Calculated properties

compound	system	method	remark	result
bare Rh(111)	C atom (bonded to H and 2 C, and to Rh of the surface; one of 2 alike) of intact adsorbed thiophene, coverage 1.01 per nm²	r2SCAN ΔSCF on r2SCAN+rVV10 geometries	its lab check passed, but had no case like this; at best metastable, as a reacted form is lower	C 1s core-electron binding energy (CEBE) from E_F on a scale anchored to one measured line 284.51 eV
α-cristobalite SiO2 (101) with silanol number α_OH = 4.9 nm⁻² (single silanols)	C atom (bonded to 3 H and O; one of 4 alike) of intact adsorbed Sn(OMe)4, coverage 0.61 per nm²	PBEsol ΔSCF on r2SCAN+rVV10 geometries	its lab check passed, but had no case like this	C 1s binding energy (referenced to the vacuum level of the adsorbate-free surface, calibrated to one measured line) 291.47 eV
clean NiSi(010) (Pnma setting, b the shortest axis)	C atom (in C2H5; bonded to 3 H and C) of reacted AlEt3 (split into C4H10Al (on Ni) and C2H5 (on Si)), coverage 0.89 per nm²	PBEsol ΔSCF on r2SCAN+rVV10 geometries	its lab check passed, but had no case like this; the thin slab distorts; the surface is metastable, as it has a lower form; other products may be lower	C 1s core-electron binding energy (CEBE) from E_F on a scale anchored to one measured line 284.40 eV
clean W(110) surface	C atom (bonded to 2 H, O and C) of intact adsorbed BuOH, coverage 0.88 per nm²	RPBE ΔSCF on r2SCAN+rVV10 geometries	its lab check passed, but had no case like this	C 1s core-electron binding energy (CEBE) from E_F on a scale anchored to one measured line 286.63 eV
amorphous InGaZnO4 with 6.9 OH per nm²	C atom (in C5HF6O2; bonded to 3 F and C; one of 2 alike) of reacted hexafluoroacetylacetone (enol) (split into C5HF6O2 (on Ga) and H (on O)), coverage 0.86 per nm²	HSE06 ΔSCF on r2SCAN+rVV10 geometries	its lab check passed, but had no case like this; one small patch, and a learned potential made the glass; the surface is metastable, as it has a lower form; other products may be lower; less sure, as electrons probably drifted into a level that the hole pulls down	C 1s binding energy (referenced to the vacuum level of the adsorbate-free surface, calibrated to one measured line) 297.89 eV
clean Ir(111) surface	C atom (in C2H5; bonded to 3 H and C) of reacted ZnEt2 (split into C2H5Zn (on Ir) and C2H5 (on Ir)), coverage 0.98 per nm²	RPBE ΔSCF on r2SCAN+rVV10 geometries	its lab check passed, but had no case like this; other products may be lower	C 1s core-electron binding energy (CEBE) from E_F on a scale anchored to one measured line 283.53 eV
gaseous neopentane	C atom (bonded to 3 H and C; one of 4 alike), isolated molecule	PBEsol ΔSCF on r2SCAN+rVV10 geometries	-	C 1s CEBE (vs. vacuum, calibrated to one measured line) 290.31 eV; XPS chemical shift of C 1s vs. C bonded to 4 H in CH4(g) -0.53 eV
bare Co(0001)	C atom (in CH3; bonded to 3 H, and to 3 Co of the surface) of reacted AlMe2Cl (split into CH3Al (on Co), CH3 (on Co) and Cl (on Co)), coverage 1.19 per nm²	r2SCAN ΔSCF on r2SCAN+rVV10 geometries	its lab check passed, but had no case like this; other products may be lower	C 1s core-electron binding energy (CEBE) from E_F on a scale anchored to one measured line 283.78 eV
Si(100)-(2×1):H,OH with one of each on every dimer and all OH along the same edge of the row	C atom (in C6H10; bonded to 3 H and C; one of 2 alike) of reacted 3-hexyne (inserted into a surface Si-Si bond), coverage 0.85 per nm²	PBEsol ΔSCF on r2SCAN+rVV10 geometries	other products may be lower	C 1s binding energy (referenced to the vacuum level of the adsorbate-free surface, calibrated to one measured line) 289.39 eV
β-Si3N4(0001) with 6.0 NH2 and 6.0 NH per nm²	C atom (in C4H10Ga; bonded to 2 H, C and Ga; one of 2 alike) of the adsorbed product of the step N-H* + GaEt3 → N-GaEt2* + C2H6, coverage 0.67 per nm²	r2SCAN ΔSCF on r2SCAN+rVV10 geometries	its lab check passed, but had no case like this; the product may have lower forms	C 1s binding energy (referenced to the vacuum level of the adsorbate-free surface, calibrated to one measured line) 287.25 eV
bare Mo(110)	C atom (in C5H5Co; bonded to H, 2 C and Co; one of 5 alike) of the adsorbed product of the step Co(C5H5)(CO)* → Co(C5H5)* + CO* (earlier: CoCp(CO)2 dissociates at its bond to CO), coverage 0.89 per nm²	RPBE ΔSCF on r2SCAN+rVV10 geometries	its lab check passed, but had no case like this; the product may have lower forms	C 1s core-electron binding energy (CEBE) from E_F on a scale anchored to one measured line 284.25 eV
pristine TiN (100) facet	C atom (bonded to 2 N, and to Ti of the surface) of intact adsorbed 1,3-dimethylimidazol-2-ylidene, coverage 0.86 per nm²	RPBE ΔSCF on r2SCAN+rVV10 geometries	its lab check passed, but had no case like this; the hole is probably overscreened in this small cell	C 1s core-electron binding energy (CEBE) from E_F on a scale anchored to one measured line 285.68 eV
bare monoclinic HfO2(-111)	C atom (bonded to 3 H and C; one of 2 alike) of intact adsorbed acetylacetone (enol), coverage 0.76 per nm²	r2SCAN ΔSCF on r2SCAN+rVV10 geometries	its lab check passed, but had no case like this; at best metastable, as a reacted form is lower	C 1s binding energy (referenced to the vacuum level of the adsorbate-free surface, calibrated to one measured line) 290.00 eV
(2×2)-O_hcp/Ru(0001) at θ_O = 0.25	C atom (bonded to 3 H and C; 5.5 Å above the adsorbate-free surface's top heavy atom; one of 3 alike) of intact adsorbed Si(OEt)4, coverage 0.99 per nm²	RPBE ΔSCF on r2SCAN+rVV10 geometries	its lab check passed, but had no case like this; the hole is probably overscreened in this small cell; a charge-transfer final state, so the main line may lie higher	C 1s core-electron binding energy (CEBE) from E_F on a scale anchored to one measured line 286.21 eV
bare CoSi2(111), ending in a Si-Co-Si trilayer	C atom (bonded to 3 H and C) of intact adsorbed EtOH, coverage 0.91 per nm²	r2SCAN ΔSCF on r2SCAN+rVV10 geometries	its lab check passed, but had no case like this; the hole is probably overscreened in this small cell	C 1s core-electron binding energy (CEBE) from E_F on a scale anchored to one measured line 285.55 eV
bare monoclinic ZrO2(-111)	C atom (bonded to 3 F and C; one of 2 alike) of intact adsorbed hexafluoroacetylacetone (enol), coverage 0.75 per nm²	PBEsol ΔSCF on r2SCAN+rVV10 geometries	its lab check passed, but had no case like this; at best metastable, as a reacted form is lower	C 1s binding energy (referenced to the vacuum level of the adsorbate-free surface, calibrated to one measured line) 297.09 eV
Al2O3(0001) (α phase, clean surface)	C atom (in CH3; bonded to 3 H, and to Al of the surface) of reacted ZnMe2 (split into CH3Zn (on O) and CH3 (on Al)), coverage 0.73 per nm²	r2SCAN ΔSCF on r2SCAN+rVV10 geometries	its lab check passed, but had no case like this; other products may be lower	C 1s binding energy (referenced to the vacuum level of the adsorbate-free surface, calibrated to one measured line) 287.45 eV
In2O3(111) (bixbyite, hydroxylated, bridging OH: 3.4 nm⁻²)	C atom (in C2H5S; bonded to 3 H and C) of the adsorbed product of the step OH* + EtSH → SEt* + H2O, coverage 0.56 per nm²	r2SCAN ΔSCF on r2SCAN+rVV10 geometries	its lab check passed, but had no case like this; the product may have lower forms	C 1s binding energy (referenced to the vacuum level of the adsorbate-free surface, calibrated to one measured line) 289.18 eV
gaseous dicobalt hexacarbonyl tert-butylacetylene (CCTBA)	C atom (bonded to 2 C and 2 Co), isolated molecule	PBEsol ΔSCF on r2SCAN+rVV10 geometries	-	C 1s CEBE (vs. vacuum, calibrated to one measured line) 290.56 eV; XPS chemical shift of C 1s vs. C bonded to 4 H in CH4(g) -0.28 eV
Si0.5Ge0.5(100) slab with one Si-bound OH and one Ge-bound H per dimer, alternating between the two sides of the row	C atom (in C5H8O2; bonded to O and 2 C) of reacted acetylacetone (enol) (inserted into a surface Ge-Si bond), coverage 0.82 per nm²	HSE06 ΔSCF on r2SCAN+rVV10 geometries	one random arrangement of the alloy; other products may be lower; less sure, as electrons probably drifted into a level that the hole pulls down	C 1s binding energy (referenced to the vacuum level of the adsorbate-free surface, calibrated to one measured line) 290.73 eV